Formula  System  Theory  Remark  Result
zero-bias junction of FE Hf0.5Zr0.5O2(001) (Pca2_1) with Ta-terminated TaN(111) on both sides  8 cation planes thick, ordered alloy, rock-salt TaN strained to fit the film, abrupt single-domain model, polarization counted from cubic fluorite, with 1/2 O added and 1/2 H added for each outermost cation at its top interface, polarized away from the top interface  r2SCAN+rVV10  not checked against measurements; an electrode reconstructed; an electrode reconstructed in the reference capacitor  Φ_n(top interface) − Φ_n(stoichiometric top interface) -0.73 eV
the gas-phase dissociative ionization e⁻ + NbCl4(OiPr) → NbCl3(OiPr) + Cl⁺ + 2 e⁻  -  r2SCAN-D4//ωB97X-D3(BJ)  not checked against measurements  thermochemical onset at 0 K 16.49 eV
CH3CH2I on PF3-precovered Ru(0001) (2.9 PF3/nm²)  slab cell with a surface area of 1.02 nm²  rev-vdW-DF2  this method missed its lab check on clean surfaces  adsorption energy (negative values indicate binding) -1.56 eV; shift in adsorption energy vs. the clean surface (positive if weaker) -0.13 eV
free-standing β-Ga2O3 (100) slab (C2/m phase) with 6 cation layers  indexed on a 12.2 × 3.0 × 5.8 Å cell, 2×1 cell, bare, 1 In for Ga per 35 Å² cell, dopants in the middle layers  r2SCAN+rVV10  not checked against measurements; the k-mesh can miss a band edge  E_vac − E_VBM at the surface with the higher E_vac 7.35 eV; ionization energy of the surface with the lower vacuum level 7.20 eV; electron affinity of the surface with the higher vacuum level 4.58 eV; electron affinity (E_vac − E_C), lower-E_vac surface 4.43 eV; calculated band gap (counting any surface states) 2.77 eV
aqueous conversion of [Zr(C4H2O4)(OH)2(H2O)2] (distorted octahedral, singlet, ligand bound by 2 carboxyl O) to [Zr(C4H3O4)(OH)3(H2O)2] (octahedral, singlet, ligand bound by 1 carboxyl O, protonated at carboxyl O)  balanced by liquid water; ligand, in any protonation state: maleate  r2SCAN-D4/SMD//B3LYP-D4 with no outer waters  not checked against measurements  standard-state Gibbs free energy change (25 °C) -1.0 kJ mol⁻¹
initially bare monoclinic WO3(001), after replacing 3.7 O per nm² by 2 Cl each  reaction O(surface) + Cl2(g) → 2 Cl(surface) + 1/2 O2(g), 1.08 nm² cell  rev-vdW-DF2//r2SCAN+rVV10  not checked against measurements  average reaction energy from zero to this coverage 0.10 eV
alpha-Al2O3  Ge–Hf defect pair (GeAl–HfAl), charge +1, spin 1/2, about C3 symmetry, nucleus: O with 2 Al at 1.83 Å and 1 Hf at 2.06 Å, 2.34 Å from the atom with the most spin, mean of 3 alike  r2SCAN on HSE06 geometries  this charge is never the stable one  C_Q(¹⁷O) -2.36 MHz; Voronoi spin population of the atom 0.113 electrons
H2O* + I* → HI* + OH* on Ti5Si3(0001) (Si/Ti termination)  -  harmonic transition-state theory on r2SCAN+rVV10//rev-vdW-DF2  the same calculation in rev-vdW-DF2 missed its lab check on barriers; run without spin, with rev-vdW-DF2's change with spin added; the program warned about an electronic state; only an estimate, as no saddle converged  200 °C forward rate constant per site at unit coverages, log10(k/s⁻¹) -2.4; 300 °C forward rate constant per site at unit coverages, log10(k/s⁻¹) 0.2; 400 °C forward rate constant per site at unit coverages, log10(k/s⁻¹) 2.1; log10 of the backward rate constant in site⁻¹ s⁻¹ at 300 °C and unit coverages 6.3
non-crystalline In-Zn oxide of metal composition In:Zn = 5:1  O atom (bonded to 4 In; 3.16 Å from the defect) at an O vacancy holding one H (charge -1; as H on metal; the missing O was bonded to 3 In; nearest metals In at 1.7 Å, In at 2.0 Å, In at 2.3 Å, In at 2.9 Å and Zn at 3.4 Å)  r²SCAN  not checked against measurements; a learned potential made the glass; the structure isn't a minimum in HSE06; it may ionize in a larger cell; metals trap two of the electrons, and in HSE06 such forms are almost never as stable as charge +1; without the cell's charged background, about 0.2 eV higher per unit of positive charge; with the core hole its sign may differ  O 1s binding energy shift in the initial-state approximation, relative to the O mean in the pristine film -0.49 eV; initial-state O 1s core-level binding energy shift relative to the same atom in the defect-free structure -0.41 eV
a 2-atom Zn cluster on monolayer MoSe2  lowest form found, unreacted with the surface  HSE06+D3(BJ)//r2SCAN+rVV10  the same calculation in r2SCAN+rVV10 missed its lab check  energy gain per atom on clustering of isolated adatoms (positive if clustering is favorable) -0.06 eV; energy cost of splitting off one atom as an isolated adatom -0.11 eV; E_b/n relative to isolated gas-phase atoms (positive = bound) 0.39 eV
crystalline GaAs (F-43m) containing 6.25 Pb_Ga impurities per hundred Ga sites (1.4×10²¹ cm⁻³)  without spin-orbit coupling, periodic arrangement of neutral dopant atoms, undoped bulk r2SCAN cell dimensions  TASK on r2SCAN geometries  not checked against measurements; its carriers are neither clearly free nor bound  energy separation of the L valley from the lowest conduction band minimum in the undoped crystal 0.340 eV
a (110) superlattice of perovskite BaTiO3 and BaSnO3  1 and 1 cation planes in turn, stress-free, space group P4mm, pseudocubic axes a ≤ b  PBEsol  the same calculation in r2SCAN+rVV10 missed its lab check  frequency of the a-polarised soft phonon 97 cm-1; soft-mode frequency along the b axis 97 cm-1; polar soft-mode frequency ω_SM along c 133 cm-1; relative weight of the soft mode in the phonon part of the permittivity (E ∥ a) 0.20; soft-mode share of the b-axis lattice permittivity 0.20; fraction of the c-axis ionic permittivity due to the soft mode 0.34
ZrO2 on SiO2 (both amorphous)  O atom (bonded to 3 Zr at 2.00 to 2.24 Å; 3.5 Å from the defect's centre; 4.4 Å into the amorphous ZrO2 from the interface) at interstitial H (charge -1; 3.1 Å into the amorphous ZrO2 from the interface) in a stack  r2SCAN ΔSCF on HSE06 geometries  atoms' shifts narrowly missed their lab check; one small model of the interface  ΔE_B(O 1s) relative to the same atom in the defect-free system -0.11 eV
2H-MoS2 (P63/mmc) with a substitutional N_S density of 7.7×10²⁰ cm⁻³ (2.08% of the S sublattice)  bulk layered host at its undoped r2SCAN+rVV10 lattice constants, regularly spaced neutral dopants, without spin-orbit effects  HSE06 on r2SCAN+rVV10 geometries  not checked against measurements; its carriers are neither clearly free nor bound  energy of the conduction valley at K relative to the band edge in the undoped host 0.001 eV; shift on doping of the K conduction valley relative to the conduction band minimum -0.098 eV
zero-bias junction of FE Hf0.5Zr0.5O2(001) (Pca2_1) with Ti-terminated TiN(111) on both sides  8 cation planes thick, ordered alloy, rock-salt TiN strained to fit the film, abrupt single-domain model, polarization counted from cubic fluorite, with V in place of all the outermost cations and 1/2 O added for each outermost cation at its top interface, polarized away from the top interface  r2SCAN+rVV10  not checked against measurements; some inner layers became distorted; sensitive to spin  electric flux density D at mid-thickness of the film 29.1 μC/cm²
interstitial hydrogen close to the interface between HfO2 and GaN(0001)  in GaN, 2.5 Å from the Ga-face GaN(0001)/HfO2 interface (no. 1), bonded to 1 N for q = +1 and 3 Ga for q = -1  HSE06  one site in one model; this method missed its lab check  E_t − E_v (+1/-1), GaN 2.85 eV; (+1/-1) charge transition level below the CBM of GaN 0.36 eV; +1/-1 CTL referenced to the VBM of amorphous HfO2 3.92 eV; E_c − E(+1/-1), amorphous HfO2 1.63 eV